Computed values

The (10-3) surface plane of Sc7Ti2TaN10 [P2/m] was studied in DFT-r2SCAN, where its work function equals 2.29 eV.

Within r2SCAN+rVV10, the (112) surface plane of ZnSnAs2 [P-42c] (remark: may be polar) is found to have a surface energy of 0.94 J/m2.

MgAl2SiP4 [I-4] was studied in DFT-r2SCAN, where its density equals 2.32 g/cm³, its energy above competing phases equals 37 meV/atom and its cohesive energy equals 4.00 eV/atom.

Within DFT-HSE06, CaTiTaVCo2RuSb4 [R3m] is found to have a computed band gap of 0.57 eV.

Sc2SeS2 [Immm] was studied in strained cells' stresses (r2SCAN), where its longitudinal modulus, as AMSET was given it equals 111 GPa.

Within strained cells' levels (r2SCAN, without spin-orbit coupling), ordered Cd0.5Zn0.5Te [R3m] (temperature: 600, bands: hse06, carriers: holes, doping: 19) is found to have a holes' deformation potential of 2.2 eV.

NaAlSi6O(CN2)4N6 [P21] was studied in G0W0 from r2SCAN, before the exciton, where its computed band gap by G0W0, before the exciton equals 7.10 eV.

Within DFT-r2SCAN, KSr2BiTi4O12 [Pmm2] is found to have a net moment of 0.00 μB/atom.

TlPbTiTaS6 [P21/m] was studied in Meep, on r2SCAN with the gap of HSE06, where its wire-grid extinction ratio at 248 nm equals 43.0 dB and its wire-grid transmittance at 248 nm equals 41 %.

Within DFT-r2SCAN, Ni3ZnSi2 [P6/mmm] (spin-orbit: if heavy) is found to have a resistivity at 300 K of a square wire 8 nm wide in r2SCAN, with any correction for spin-orbit coupling of 10.2 μΩ cm.

Within DFT-HSE06, PbBi4Mg2Ti3O15 [P1] is found to have a computed band gap of 3.46 eV.

Within r2SCAN+rVV10, the (311) surface of TcTeSe [F-43m] is found to have a surface energy of 0.86 J/m2.

Within DFT-r2SCAN, Ca6La6ScGa6Al6Hf6SbO48 [R-3] is found to have a bulk modulus of 142 GPa.

Within DFT-r2SCAN, AgZnSiTe3 [P21/c] is found to have a density of 5.23 g/cm³, an energy above competing phases of 37 meV/atom and a cohesive energy of 2.87 eV/atom.

Within Boltzmann equation in r2SCAN+rVV10, ThCu2P2 [P-3m1] (temperature: 300, grain: 50) is found to have a mean lattice thermal conductivity at 300 K by the Boltzmann equation in r2SCAN of 9.92 W/(m K), a lattice thermal conductivity in its worst direction at 300 K by the Boltzmann equation in r2SCAN of 5.58 W/(m K), a ratio of the best direction's lattice thermal conductivity to the worst's at 300 K by the Boltzmann equation in r2SCAN of 2.16, a mean width of the phonons, as a share of their frequency, at 300 K by the Boltzmann equation in r2SCAN of 0.79 %, a share of the lattice thermal conductivity that is tunnelling between modes at 300 K by the Boltzmann equation in r2SCAN of 0.70 % and a mean lattice thermal conductivity in r2SCAN with dispersion forces at 300 K in grains of 50 nm of 5.1 W/(m K).

W6MoRe2O24F3 [C2/m] was studied in DFT-r2SCAN, where its contrast of the reflectance between polarisations at 555 nm equals 16 points.

Rh6VO4(PO4)5 [Amm2] was studied in DFT-r2SCAN, where its volume equals 10.9 Å³/atom.

Zn(OH)2·H2O [P1] was studied in DFT-r2SCAN (remark: without LO-TO splitting), where its top optical phonon equals 3745 cm-1.

Pd2Pt [Pnma] was studied in r2SCAN, intrinsic part, bands filled at 300 K, where its spin Hall conductivity in r2SCAN with the spin along its own flow equals 688 ħ/e S/cm and its spin Hall conductivity in r2SCAN equals 1642 ħ/e S/cm.

Within HSEsol, La2YTa2NbO12 [C2/c] is found to have a net moment of 0.00 μB/atom.

Within perturbation theory (r2SCAN), K2AuP [Cmcm] (temperature: 600, bands: hse06, carriers: electrons, doping: 19) is found to have an electronic permittivity, as AMSET was given it of 6.1.

Within r2SCAN+rVV10, K2Te2 [Pbam] is found to have a computed Kane energy of the transition across the least direct gap of 0.00 eV.

The (11-20) surface of Cs3Bi2V3O12 [P63] was studied in DFT-r2SCAN, where its surface energy equals 0.16 J/m2.

ordered CuGa0.5Al0.5Se2 [Pc] was studied in DFT-r2SCAN, where its shear modulus equals 31 GPa and its Young's modulus equals 82 GPa.